Calculated properties

With HSE06 hybrid DFT, we obtain for K<sub>4</sub>BaP<sub>2</sub>S<sub>8</sub> in Ibam a computed minimum direct band gap of 3.98 eV and a computed energy gap including spin-orbit interaction of 3.96 eV. With r2SCAN meta-GGA, we obtain for cubic antiperovskite Ca<sub>3</sub>SnO a Pugh's ductility index (B/G) of 1.17, a longitudinal wave speed c<sub>L</sub> of 5.84 km s⁻¹, a transverse sound velocity of 3.70 km s⁻¹, a mean sound speed of 4.07 km s⁻¹, a Θ<sub>D</sub> of 430 K and a minimum lattice thermal conductivity κ<sub>min</sub> of 0.93 W/(m K). Calculations on CaLaPd<sub>2</sub>Cu<sub>2</sub> in P-3m1 with r2SCAN meta-GGA yield an unscreened Drude ħω_p of 4.15 eV, a minimum Drude plasma frequency over polarization directions of 3.50 eV, a lowest plasmon excitation energy of 8.92 eV, a solar absorptance α<sub>s</sub> (opaque) of 45 %, a visible light transmittance of a 10 nm film of 27 % and a width of the hyperbolic region of 0.00 eV. With r2SCAN meta-GGA, we obtain for Ta<sub>4</sub>Ni<sub>4</sub>Ir<sub>5</sub> in I4/m an intraband plasma frequency of 2.52 eV, an rms band velocity at the Fermi level of 2.71 ×10⁵ m/s, a product of resistivity and mean free path of 23.1 ×10⁻¹⁶ Ω m², a minimum unscreened plasma frequency of 2.08 eV, an ω<sub>p</sub>,max of 3.24 eV and a product of bulk resistivity and mean free path (ρ<sub>0λ</sub>) along the optimal axis of 14.5 ×10⁻¹⁶ Ω m². With r²SCAN+U, we obtain for SrAcVO<sub>4</sub> in I4mm a distance between the nearest vanadium and oxygen atoms of 1.95 Å, a distance between the nearest actinium and oxygen atoms of 2.43 Å and a distance between the nearest strontium and oxygen atoms of 2.50 Å. With r2SCAN meta-GGA, we obtain for Pt<sub>2</sub>ZrAl in P6<sub>3</sub>/mmc an imaginary part of the dielectric constant due to interband transitions at 3 eV of 19 and an imaginary part of the dielectric constant due to interband transitions at 5 eV of 9.8. With r2SCAN meta-GGA, we obtain for Zr2ZnN in Cmcm an unscreened Drude ħω_p of 3.16 eV, a minimum Drude plasma frequency over polarization directions of 2.35 eV, a lowest plasmon excitation energy of 15.36 eV, a solar absorptance α<sub>s</sub> (opaque) of 44 %, a visible light transmittance of a 10 nm film of 23 % and a width of the hyperbolic region of 0.00 eV. Calculations on PaTiO<sub>4</sub>Cl in C2/m with r2SCAN meta-GGA yield an electron DOS mass m<sub>de</sub> of 3.7 m_e, a conduction-band effective DOS at 300 K of 1.8e+20 per cm³, an E<sub>CB2</sub> − E<sub>CB1</sub> of 0.04 eV, a hole effective mass of 2.1 m_e, a m<sub>h</sub>* (DOS) of 6.4 m_e and a hole effective density of states (Nv) at 300 K of 4.1e+20 per cm³. With r²SCAN+rVV10 shifted to the HSE06 gap, we obtain for Sr<sub>5</sub>P<sub>4</sub> in Cmce a computed absorption edge offset above E<sub>g</sub> of 0.47 eV, an optical absorption edge at 10 μm⁻¹ (direct transitions only) of 2.81 eV, a direct-transition absorption coefficient α(589 nm) of 2.7 per μm and a photovoltaic efficiency limit of a 0.5 μm film from direct optical transitions of 17.3 %. With r2SCAN meta-GGA, we obtain for La<sub>2</sub>Au<sub>2</sub>Al in C2/m a B<sub>0</sub> of 71 GPa. With r2SCAN meta-GGA, we obtain for HfTiCu2Si4 in P4mm an intraband plasma frequency of 3.85 eV, an rms band velocity at the Fermi level of 4.46 ×10⁵ m/s, a product of resistivity and mean free path of 15.9 ×10⁻¹⁶ Ω m², a minimum unscreened plasma frequency of 3.44 eV, an ω<sub>p</sub>,max of 4.04 eV and a product of bulk resistivity and mean free path (ρ<sub>0λ</sub>) along the optimal axis of 14.6 ×10⁻¹⁶ Ω m². With r2SCAN meta-GGA, we obtain for LaTa<sub>2</sub>Al<sub>4</sub> in I4/mmm an unscreened Drude ħω_p of 3.58 eV, a minimum Drude plasma frequency over polarization directions of 3.19 eV, a lowest plasmon excitation energy of 15.60 eV, a solar absorptance α<sub>s</sub> (opaque) of 45 %, a visible light transmittance of a 10 nm film of 21 % and a width of the hyperbolic region of 0.00 eV. Calculations on Zr3Rh2Cu in P4/mmm with r2SCAN meta-GGA yield a color coordinate L* of 78, a redness (a*) of 5, a colour coordinate b* of 25 and a CIELAB chroma of 26. With r²SCAN+rVV10, we obtain for C<sub>10</sub>H<sub>6</sub>CdN<sub>12</sub> in I4<sub>1</sub>/amd an electron DOS mass m<sub>de</sub> of 5.8 m_e, a conduction-band effective DOS at 300 K of 3.5e+20 per cm³, an E<sub>CB2</sub> − E<sub>CB1</sub> of 0.00 eV, a hole effective mass of 15 m_e, a m<sub>h</sub>* (DOS) of 18 m_e and a hole effective density of states (Nv) at 300 K of 1.9e+21 per cm³. With r2SCAN meta-GGA, we obtain for LaMg<sub>2</sub>Ru in Pnma a computed band-gap energy of 0.00 eV. Calculations on Ba<sub>2</sub>RhZrO<sub>6</sub> in Fm-3m with r2SCAN meta-GGA yield a color coordinate L* of 47, a redness (a*) of 5, a colour coordinate b* of -1 and a CIELAB chroma of 5. With r2SCAN meta-GGA, we obtain for Hf<sub>3</sub>FeRu<sub>2</sub> in P4/mmm a computed energy gap including spin-orbit interaction of 0.00 eV. With r2SCAN meta-GGA, we obtain for MgPt<sub>2</sub>In<sub>4</sub> in R-3m a color coordinate L* of 86, a redness (a*) of 0.00, a colour coordinate b* of 18 and a CIELAB chroma of 18. Calculations on LiCrGeTe<sub>3</sub> in P2<sub>1</sub>/m with r²SCAN+rVV10 yield a magnetic moment per atom of 0.00 Bohr magnetons per atom. With r2SCAN meta-GGA, we obtain for In<sub>2</sub>Ga in I4/mcm a color coordinate L* of 95, a redness (a*) of 0.00, a colour coordinate b* of 0.00 and a CIELAB chroma of 0.00. Calculations on SrAgGe<sub>2</sub>O<sub>6</sub> in C2/c with r2SCAN meta-GGA yield a mean local plus induced spin moment per Ag atom of 1 Bohr magnetons. Calculations on Fe<sub>2</sub>Ni<sub>3</sub>Pd<sub>2</sub> in C2/m with r2SCAN meta-GGA yield a B<sub>0</sub> of 189 GPa. With r2SCAN meta-GGA, we obtain for C<sub>14</sub>H<sub>12</sub>BrNO in P-1 a non-SOC r2SCAN band gap of 2.01 eV. With r²SCAN shifted to the HSE06 gap + SOC, we obtain for NaPbYF<sub>6</sub> in P4<sub>2</sub>nm an ordinary-ray index of refraction at a wavelength of 589 nm of 1.55 and a refractive index along the c axis at 589 nm of 1.58.